Computed values

* amorphous solid Co$_{65}$Mo$_{35}$, melt-quenched, ferromagnetic initial moments: GGA-PBEsol (remark: a learned potential made the glass) typical distance from Mo to the nearest Mo 2.64 Å, typical distance from Mo to the nearest Co 2.39 Å, typical distance from Co to the nearest Co 2.32 Å